Simulation summary

We ran PBEsol on HSE06 geometries on As on O's site in monoclinic HfO2 (P21/c) (charge 0, spin 1/2, on the O site with 3 Hf at a mean 2.08 Å, about C1 symmetry, nucleus: Hf with 6 O at 2.06 to 2.28 Å and 1 As at 2.50 Å, 2.5 Å from the atom with the most spin) (remark: this charge is never the stable one) and found that its atomic spin population (Voronoi partitioning) is 0.069 electrons.
We ran r2SCAN+rVV10 on the reaction Si-O + NH3 → Si-NH2 + H-O of one molecule with one Si-O bond in bond-switching model of amorphous SiO2 at normal density (at one 1.64 Å bond picked for a low product, with the attacked Si bonded to 4 O, and the leaving O to 2 Si at an angle of 143° to the bond, before the molecule comes) (remark: the glass is a bond-switching model) and found that its Bader effective charge of the Si being attacked is 3.26 e and its Bader charge on the leaving O atom is -1.63 e.
When the gas-phase reaction HfCl4 + SiH3OH → Hf(OSiH3)Cl3 + HCl (second reactant: a molecular model of a lone silanol, in its smallest model; surface modeled: silica) is calculated with r2SCAN-D4//ωB97X-D3(BJ) (remark: not checked against measurements), the ΔH of reaction at 298 K is -12.0 kJ mol⁻¹.
We ran B2GP-PLYP-D3(BJ)//ωB97X-D3(BJ) on Br⁻ production by DEA to gas-phase InBr2I with InBrI as the neutral fragment (remark: not checked against measurements) and found that its thermochemical threshold at 0 K is -0.14 eV.
When HfCl4 adsorbed on a full inhibitor layer of trichloro(propyl)silane (bound by Si(nPr)Cl3 + H* → SiC3H7Cl2* + HCl; 2.6 per nm²) on amorphous Si3N4 with 4.3 NH2 and 4.3 NH per nm² (1.16 nm² cell) is calculated with r2SCAN+rVV10 (remark: one patch of a glass that a learned potential made; the slab has a lower form), the nearest-neighbor distance from the molecule's Hf to inhibitor Cl is 3.06 Å, the height of the precursor's Hf relative to the undisturbed layer's topmost non-H atom is -0.2 Å and the net charge of the adsorbed molecule by Bader charge analysis is -0.02 e.
When thermal atomic layer deposition of ruthenium on the Ru(0001) surface with Ru(tmm)(CO)3 followed by O2 and then CH3OH (doses: 10 Pa for 2 s then 100 Pa for 10 s then 100 Pa for 10 s, with 5 s purges, tmm: trimethylenemethane) is calculated with a mean-field microkinetic model on r2SCAN+rVV10//rev-vdW-DF2 (worse than guessing on published processes) (remark: this model missed its lab check; the model has no sink for the precursor's carbon, so any that stays limits growth; no sign that the precursor is stable), the maximum deposition temperature within the ALD window, scanned from 50 to 400 °C is 400 °C.
When aqueous [CrCl3(H2O)3] (octahedral, quartet) is calculated with ωB97M-V/SMD//B3LYP-D4 with 12 explicit outer waters, the total IAO charge on the outer water molecules is 0.35 e.
When a vacant O site near the boundary between HfO2/SiO2 and a Si0.75Ge0.25(001) layer constrained to the in-plane Si lattice constant (0.3 Å into the Si0.75Ge0.25 from interface 1, the upper (001) face of Si0.75Ge0.25 against SiO2, total charge +1, reaction: Si-H-Si → Si-Si + H on a nearby anion) is calculated with HISS (remark: one path at one site in one model; the products have a lower arrangement; not checked against measurements), the energy of the transition state relative to the final state is 1.55 eV and the ΔE_rxn is 0.86 eV.
We ran harmonic transition-state theory on rev-vdW-DF2 on CH2C* dissociation to CHC* + H* at the (211) surface of iridium (remark: this method missed its lab check on barriers) and found that its decadic logarithm of the forward rate coefficient in s⁻¹ at 200 °C is 11.4, its decadic logarithm of the forward rate coefficient in s⁻¹ at 300 °C is 11.6, its decadic logarithm of the forward rate coefficient in s⁻¹ at 400 °C is 11.8 and its log10 of the reverse rate coefficient in s⁻¹ per surface site at 300 °C, for unit coverages of the reacting species is 5.1.
When reacted EtSH (split into C2H5S (on Ta) and H (on Ta)) on pristine Ta(110) (surface concentration Γ = 0.81 nm⁻²) is calculated with r2SCAN on r2SCAN+rVV10 geometries (remark: other products may be lower), the surface work function in the presence of the adsorbate is 4.18 eV.
When Zn at the Σ17 (410)[001] symmetric tilt grain boundary in fcc Cu (one solute atom per 0.79 nm²) is calculated with RPBE (remark: only its sign in r2SCAN was checked against measurements), the Rice-Wang change in cleavage work per impurity atom (negative when embrittling), impurity at its minimum-energy site on either cleaved surface is -0.10 eV.
We ran ωB97M-V//ωB97X-D3(BJ) on the product complex of the gas-phase ligand exchange Ru(C2H5)Cp(CO)2 + AlH(CH3)2 → RuHCp(CO)2 + Al(C2H5)(CH3)2 (multiplicity: singlet) (remark: not checked against measurements) and found that its enthalpy relative to the separated reactants at 298 K is -111.7 kJ mol⁻¹.
We ran r²SCAN on w-ZnO:Be with Be at 8.33% of cation sites ((0001) film, -2% biaxial strain, one Zn44Be4O48 SQS) (remark: not checked against measurements) and found that its a-axis lattice constant is 3.124 Å and its c-axis length is 5.235 Å.
When P migration by the interstitial mechanism in NiAl (Pm-3m) (under 1 bar each of PH3 and H2, as if the solution stayed dilute and no compound formed) is calculated with PBEsol + harmonic transition-state theory on rescaled r2SCAN geometries and vibrations (remark: not checked against measurements), the log10 permeability in atoms/(m·s) at 100 °C is -29.6, the log10 permeability in atoms/(m·s) at 400 °C is -6.1 and the log10 permeability in atoms/(m·s) at 800 °C is 4.9.
We ran scalar-relativistic Hartree-Fock on the lithium–aluminum neutral-atom pair in isolation (lowest electronic state found, classical scattering, repulsive part of the potential, vs. center-of-mass energy) (remark: not checked against measurements) and found that its transport cross section at 100 eV is 1.35 Å², its transport cross section at 300 eV is 0.632 Å², its transport cross section at 1000 eV is 0.203 Å² and its transport cross section at 3000 eV is 0.0609 Å².
When the antimony–tungsten neutral-atom pair in isolation (lowest state found, E(AB) − E(A) − E(B)) is calculated with scalar-relativistic Hartree-Fock (remark: not checked against measurements; lacks spin-orbit coupling, which matters here), the interaction energy ΔE_int at 1.8 Å is 12.39 eV, the interaction energy ΔE_int at 2 Å is 4.956 eV, the interaction energy ΔE_int at 2.2 Å is 1.555 eV and the interaction energy ΔE_int at 2.4 Å is 0.083 eV.
When SiFN(CH3)2* → SiN(CH3)2* + F* on Ni/Si-terminated NiSi(111) is calculated with harmonic transition-state theory on rev-vdW-DF2 (remark: this method missed its lab check on barriers; the surface itself rearranges), the decadic logarithm of the forward rate coefficient in s⁻¹ at 200 °C is 3.8, the decadic logarithm of the forward rate coefficient in s⁻¹ at 300 °C is 5.5 and the decadic logarithm of the forward rate coefficient in s⁻¹ at 400 °C is 6.7.
We ran B3LYP-D4/C-PCM with no outer waters on [NiCl3(H2O)3] dissolved in water (octahedral, S = 1/2) (remark: spin-contaminated) and found that its highest ν_harm is 3811 1/cm.
We ran HSE06 on wurtzite Al0.67Sc0.33N with Ca on 2.08% of the cation sites and Hf on 2.08% of the cation sites (stress-free, one quasi-random Al30Sc16HfCaN48 cell) (remark: not checked against measurements) and found that its a-axis lattice constant is 3.290 Å and its c-axis length is 5.001 Å.
When a metal with a share of the trapped electrons at an O vacancy holding one H (charge -1; with two electrons trapped on metals) in amorphous InZnO_x (In/Zn = 2/1) is calculated with LAK ΔSCF on r2SCAN geometries (remark: not checked against measurements; a learned potential made the glass; most sites may ionize in a larger cell; some sites aren't minima in HSE06; most sites include a lasting rearrangement of the glass; most sites are probably less stable than at charge +1), the In 3d XPS BE shift variability between sites where the probed atom is In (1 SD, n = 4) is 0.12 eV.
When the gas-phase dissociative ionization e⁻ + PH2(CF3) → PH(CF3) + H⁺ + 2 e⁻ is calculated with ωB97M-V//ωB97X-D3(BJ) (remark: not checked against measurements), the thermochemical threshold at 0 K is 16.98 eV.
We ran r2SCAN ΔSCF on r2SCAN+rVV10 geometries on a Cl atom (in Cl3Ge; bonded to Ge, and to Si of the surface) of reacted GeCl4 (split into Cl3Ge (on Co and Si) and Cl (on Co and Si)) on CoSi2(111) without adsorbates, its outer trilayer consisting of one Co plane between two Si planes (surface concentration Γ = 0.91 nm⁻²) (remark: not checked against measurements; other products may be lower) and found that its Cl 2p3/2 core-electron binding energy shift (ΔCEBE) relative to Cl bound to Ge in an isolated GeCl4 molecule once the adsorbate-free substrate's work function is added is -2.73 eV, its initial-state component of the Cl 2p3/2 binding energy shift with respect to Cl bound to Ge in gaseous GeCl4, vacuum-referenced by adding the adsorbate-free surface's work function is 0.11 eV and its final-state contribution to the Cl 2p3/2 core-level shift relative to Cl bonded to Ge in gas-phase GeCl4, with the work function of the adsorbate-free surface added is -2.84 eV.
We ran r²SCAN on a Zn atom (bonded to 4 O; to 5 O without the defect; 3.19 Å from the defect) at an O vacancy holding two H (charge 0; as one H on metal and a hydroxyl; the missing O was bonded to 3 In; nearest metals In at 2.0 Å, In at 2.1 Å, In at 2.3 Å, Zn at 3.0 Å and Zn at 3.2 Å) in amorphous-phase InGaZnO4 (remark: not checked against measurements; a learned potential made the glass; it may ionize in a larger cell; includes a lasting rearrangement of the glass; with the core hole its sign may differ) and found that its initial-state Zn 1s binding energy relative to the average for zinc in the defect-free film is 0.01 eV and its Zn 1s binding energy shift in the initial-state approximation, relative to the same atom without the defect is 0.29 eV.
When hexagonal 2H-WS2 (P63/mmc) with S sites 2.08% occupied by As (7.7×10²⁰ dopants/cm³) (regular array of neutral impurities in a bulk layered crystal clamped at its undoped r2SCAN+rVV10 lattice) is calculated with r2SCAN+rVV10 (remark: not checked against measurements), the average linear lattice strain if the cell were allowed to relax is -0.076 %, the c-axis strain ε_c for an unconstrained cell is -0.692 %, the stress-free strain perpendicular to c is 0.232 %, the lattice strain Δa/a_0 normalised by the number of dopant atoms per unit volume is -1.00 Å³ and the calculated ΔE_g from dopant-induced strain only is -0.039 eV.
We ran ωB97M-V/SMD//B3LYP-D4 on the second transition state in the aqueous cleavage of the Si-N bond of Si(OSiH3)3-NHSiH3 (a cluster model of silicon oxynitride) by F⁻ (3 further explicit waters, etchant at 1 mol/L, associative path; at this point: 2 H transfers) and found that its Si–N(leaving group) Wiberg bond index is 0.59, its intrinsic atomic orbital partial charge on the central silicon atom is 1.82 e and its IAO partial charge of the leaving nitrogen atom is -1.07 e.
When polar orthorhombic (space group No. 29) ZrO2 co-substituted with Gd (6.25% of cation sites) and Ge (3.12% of cation sites) plus compensating O-site vacancies (1.56% of O sites) (at zero stress, one Zr29Gd2GeO63 SQS realization, spatially uniform switching, roles of polar and spacer layers exchanged) is calculated with r2SCAN+rVV10 (remark: this method missed its lab check; real films switch at far lower fields), the intrinsic coercive field from the maximum slope of the switching path, forward is 9.2 MV/cm and the E_c,int from the path's maximum slope, backward direction is 5.9 MV/cm.
When the reaction SiH2Cl2(g) → SiH2Cl* + Cl* (dissociative adsorption; SiH2Cl goes to the N atom and Cl to the Ga atom) at two bonded surface atoms (bare Ga and bare N) on clean GaN(10-10) (1.32 nm² cell) is calculated with ωB97M-V//r2SCAN+rVV10 (remark: not checked against measurements), the reaction energy from separated reactants to product is -3.08 eV.
We ran PBEsol + Boltzmann transport with a constant mean free path on Heusler Pd2HfAl (cell and coordinates from the r²SCAN meta-GGA) (remark: not checked against measurements; the lattice has imaginary phonons at 295 K in one or more functionals) and found that its transverse orbital magnetoresistance Δρ/ρ at Bλ = 100 T nm (averaged over three axes) is 1.3 %, its transverse orbital magnetoresistance Δρ/ρ at Bλ = 1000 T nm (averaged over three axes) is 42 %, its orbital magnetoresistance with field parallel to current (average of three axes, B times mean free path = 100 T nm) is 0.77 % and its orbital magnetoresistance with field parallel to current (average of three axes, B times mean free path = 1000 T nm) is 12 %.
When tetrakis(dimethylamido)hafnium adsorbed on a full inhibitor layer of chlorotrimethylsilane (bound by SiMe3Cl → SiC3H9* + Cl*; 2.0 per nm²) on bare W(110) surface (surface cell area 1.48 nm²) is calculated with optB88-vdW//r2SCAN+rVV10 (remark: not checked against measurements; the inhibitors move aside, over an unknown barrier), the molecular ΔE_ads (negative for binding) is -1.14 eV.
We ran r²SCAN on a free-standing 1.47 nm diameter [111] nanowire of Au (Fm-3m) (69 atoms per repeat) and found that its average change in bond distances from the unrelaxed bulk cut to the optimized geometry is -0.7 % and its greatest width of the nanowire between atomic centres is 13.3 Å.
When the etch step (*Si)2(*SiH)Si(NH2) + HBr(g) → (*Si)2(*SiH)SiBr + NH3(g) (HBr replacing NH2) on Si(100)-(2×1), with one NH2 and one H on each dimer, and every NH2 on the same side of the row (1.18 nm² cell) is calculated with r2SCAN+rVV10 (remark: its k-points omit Γ, so the gap may be too wide), the vacuum-referenced highest occupied eigenvalue of the slab prior to the step is -4.54 eV, the lowest unoccupied orbital energy of the initial slab on the absolute vacuum scale is -3.02 eV, the E_HOMO of the reacted slab (E_vac = 0, any gas product removed) is -4.85 eV and the position of the slab's lowest empty electronic level after the step and loss of any gaseous product (vacuum level set to zero) is -3.29 eV.
We ran CCSD(T)//PBE0-D3(BJ) on the gas-phase reaction SbCl3(py) → SbCl3 + pyridine (py: pyridine) (remark: not checked against measurements) and found that its enthalpy of bond dissociation at 298 K is 48.2 kJ mol⁻¹.